Simulation summary

Task: estimate the r²SCAN result for the tetragonal Nb3P(100) surface (space group I-4, No. 82) (Nb-terminated, with P and Nb beneath).
Answer: vertical relaxation of surface niobium (negative towards the centre of the slab) -0.29 Å

Task: estimate the r²SCAN result for the (011) surface of IrIn3 (space group Pnma) (ending in In over Ir).
Answer: vertical relaxation of surface indium (negative towards the centre of the slab) 0.14 Å

Q: What does r²SCAN give for the hexagonal La3CoGaS7(10-10) surface (space group P6_3, No. 173) (S-terminated, with S and La beneath)?
A: The vertical relaxation of surface sulfur (negative towards the centre of the slab) is -0.23 Å.

Task: estimate the r²SCAN result for the cubic Co2HfGa(111) surface (space group Fm-3m, No. 225) (terminated by half a plane of Hf, with Co beneath).
Answer: vertical relaxation of surface hafnium (negative towards the centre of the slab) -0.10 Å

Q: What does r²SCAN give for the rhombohedral Mg4PdPt2Ag(0001) surface (space group R-3m, No. 166) (terminated by half a plane of Ag, with Mg beneath)?
A: The vertical relaxation of surface silver (negative towards the centre of the slab) is -0.27 Å.

Task: estimate the r²SCAN result for the monoclinic Ca3Ga2N4(101) surface (space group C2/c, No. 15) (Ga-terminated, with N beneath).
Answer: vertical relaxation of surface gallium (negative towards the centre of the slab) -0.41 Å

Task: estimate the r2SCAN+rVV10 result for the monoclinic Pb6S5(010) surface (space group C2/m, No. 12) (terminated by half a plane of Pb2S, with Pb2S and S beneath).
Answer: vertical relaxation of surface sulfur (negative towards the centre of the slab) 0.01 Å and vertical relaxation of surface lead (negative towards the centre of the slab) -0.14 Å

Q: What does r²SCAN give for the orthorhombic EuNi5As3(010) surface (space group Cmcm, No. 63) (terminated by 2 Ni, with Eu beneath)?
A: The vertical relaxation of surface nickel (negative towards the centre of the slab) is -0.17 Å.

Q: What does r²SCAN give for the tetragonal Ti3As(100) surface (space group P4_2/n, No. 86) (Ti-terminated, with As and Ti beneath)?
A: The vertical relaxation of surface titanium (negative towards the centre of the slab) is -0.20 Å.

Q: What does r²SCAN give for the hexagonal Ir2Al5(10-11) surface (space group P6_3/mmc, No. 194) (terminated by half a plane of Al, with Al and 2 Ir beneath)?
A: The vertical relaxation of surface aluminum (negative towards the centre of the slab) is -0.07 Å.

Task: estimate the r²SCAN result for the tetragonal ScTiCu4(100) surface (space group P4/mmm, No. 123) (terminated by half a plane of ScCu2, with TiCu2 beneath).
Answer: vertical relaxation of surface scandium (negative towards the centre of the slab) 0.00 Å and vertical relaxation of surface copper (negative towards the centre of the slab) -0.21 Å

Task: estimate the r2SCAN+rVV10 result for the monoclinic HgCN2(010) surface (space group P2_1/c, No. 14) (CN2-terminated, with Hg beneath).
Answer: vertical relaxation of surface carbon (negative towards the centre of the slab) 0.07 Å

Q: What does r²SCAN give for the (10-1) surface of Ba5SrO6 (space group C2/m) (ending in Ba5SrO6 over Ba5SrO6)?
A: The vertical relaxation of surface barium (negative towards the centre of the slab) is 0.01 Å and the vertical relaxation of surface strontium (negative towards the centre of the slab) is -0.16 Å.

Task: estimate the r²SCAN result for the hexagonal GdNiP(10-10) surface (space group P6_3/mmc, No. 194) (terminated by 0.5 Gd (out of 2 Gd), with Ni (out of NiP), P (out of NiP), 1.5 Gd (out of 2 Gd) and NiP beneath).
Answer: vertical relaxation of surface gadolinium (negative towards the centre of the slab) -0.32 Å

Q: What does r²SCAN give for the (100) surface of Bi2O3 (space group P-421c) (ending in O over Bi and O)?
A: The vertical relaxation of surface oxygen (negative towards the centre of the slab) is -0.08 Å.

Q: What does r2SCAN+rVV10 give for the vacancy-ordered double perovskite Cs2HfI6(111) surface (CsI3-terminated, with Hf beneath)?
A: The vertical relaxation of surface iodine (negative towards the centre of the slab) is 0.02 Å and the vertical relaxation of surface cesium (negative towards the centre of the slab) is -0.27 Å.

Q: What does r²SCAN give for the (010) surface of Pt3V2S8 (space group Pbam) (ending in S over Pt and S)?
A: The vertical relaxation of surface sulfur (negative towards the centre of the slab) is 0.03 Å.

Q: What does r2SCAN+rVV10 give for the (010) surface of KCaBr3 (space group Pnma) (ending in half a plane of KBr over Br)?
A: The vertical relaxation of surface potassium (negative towards the centre of the slab) is -0.25 Å and the vertical relaxation of surface bromine (negative towards the centre of the slab) is 0.10 Å.

Task: estimate the r2SCAN+rVV10 result for the orthorhombic La4Bi2S9(001) surface (space group Pnma, No. 62) (S-terminated, with Bi beneath).
Answer: vertical relaxation of surface sulfur (negative towards the centre of the slab) -0.14 Å

Q: What does r2SCAN+rVV10 give for the monoclinic HgIn4Te2Se(001) surface (space group P2/m, No. 10) (terminated by half a plane of HgTe, with 2 In beneath)?
A: The vertical relaxation of surface mercury (negative towards the centre of the slab) is -0.10 Å and the vertical relaxation of surface tellurium (negative towards the centre of the slab) is 0.04 Å.

Q: What does r²SCAN give for the (001) surface of CoGe2 (space group Cmce) (ending in half a plane of Ge over Ge)?
A: The vertical relaxation of surface germanium (negative towards the centre of the slab) is -0.35 Å.

Q: What does r²SCAN give for the zircon-type YAsO4(100) surface (O-terminated, with YAsO2 beneath)?
A: The vertical relaxation of surface oxygen (negative towards the centre of the slab) is -0.02 Å.

Q: What does r2SCAN+U give for the cubic Sr2FeNbO6(111) surface (space group Fm-3m, No. 225) (terminated by half a plane of Fe, with SrO3 beneath)?
A: The vertical relaxation of surface iron (negative towards the centre of the slab) is -0.40 Å.

Q: What does r2SCAN+rVV10 give for the monoclinic CsOH·3H2O(10-1) surface (space group P2_1/c, No. 14) (H-terminated, with CsH beneath)?
A: The vertical relaxation of surface hydrogen (negative towards the centre of the slab) is 0.28 Å.

Q: What does r²SCAN give for the rhombohedral GdCuO2(01-15) surface (space group R-3m, No. 166) (terminated by half a plane of Cu, with GdO2 beneath)?
A: The vertical relaxation of surface copper (negative towards the centre of the slab) is -1.04 Å.

Q: What does r²SCAN give for the (110) surface of Ti3MoN4 (space group Pm-3m) (ending in half a plane of Ti2N2 over TiMoN2)?
A: The vertical relaxation of surface titanium (negative towards the centre of the slab) is -0.22 Å and the vertical relaxation of surface nitrogen (negative towards the centre of the slab) is 0.04 Å.

Q: What does r2SCAN+rVV10 give for the orthorhombic CsTmCdTe3(021) surface (space group Cmcm, No. 63) (terminated by half a plane of Tm, with Te beneath)?
A: The vertical relaxation of surface thulium (negative towards the centre of the slab) is -0.66 Å.

Q: What does r²SCAN give for the (105) surface of Ba4Hf3O10 (space group I4/mmm) (ending in half a plane of Ba2O over O)?
A: The vertical relaxation of surface oxygen (negative towards the centre of the slab) is -0.29 Å and the vertical relaxation of surface barium (negative towards the centre of the slab) is -0.32 Å.

Task: estimate the r²SCAN result for the orthorhombic ErPdSn(101) surface (space group Pnma, No. 62) (Er2PdSn-terminated, with PdSn beneath).
Answer: vertical relaxation of surface palladium (negative towards the centre of the slab) -0.39 Å and vertical relaxation of surface tin (negative towards the centre of the slab) 0.07 Å

Task: estimate the r²SCAN result for the tetragonal Ni2B(101) surface (space group I4/mcm, No. 140) (Ni-terminated, with B beneath).
Answer: vertical relaxation of surface nickel (negative towards the centre of the slab) -0.08 Å

Q: What does r²SCAN give for the monoclinic Sr6Si2O(001) surface (space group P2_1/c, No. 14) (terminated by half a plane of O, with 2 Sr beneath)?
A: The vertical relaxation of surface oxygen (negative towards the centre of the slab) is -0.42 Å.

Task: estimate the r²SCAN result for the hcp Ho(10-11) surface (space group P6_3/mmc, No. 194) (Ho-terminated, with Ho beneath).
Answer: vertical relaxation of surface holmium (negative towards the centre of the slab) -0.10 Å